Q: What does DFT (r2SCAN) give for SrBeZr$_{2}$N$_{4}$ [Cmcm]?
A: The distance to the next valence band is 0.00 eV.

Q: What does DFT (r2SCAN) give for Ta$_{2}$Ni$_{3}$Ge [P6$_{3}$/mmc]?
A: The states at Fermi level with spin-orbit coupling is 0.54 per eV per atom.

Q: What does DFT (r2SCAN) give for Zr$_{2}$ZnAl$_{3}$ [P6$_{3}$/mmc]?
A: The quadrupole coupling size (Zn) is 10.5 MHz, the highest NQR line (Zn) is 3.16 MHz, the field gradient Vzz (Al) is 0.83 ×10²¹ V/m², the field gradient's asymmetry (Al) is 0.78, the quadrupole coupling size (Al) is 2.96 MHz and the highest NQR line (Al) is 0.812 MHz.

Task: estimate the hybrid DFT (HSE06) result for Bi$_{2}$(AsO$_{5}$)(OH) [Cm].
Answer: calculated band gap 3.4 eV